Calculated properties

aqueous [Pt(NH2OH)(H2O)3]²⁺ ion, square planar, singlet, ligand bound by 1 amine N, protonated at O on N; ligand, in any protonation state: hydroxylamine; B3LYP-D4/C-PCM with 12 explicit outer waters; mean bond length from Pt to the ligand's amine N 2.018 Å; mean bond length from Pt to water 2.058 Å; number of hydrogen bonds donated to the outer waters 8; number of hydrogen bonds accepted from the outer waters 3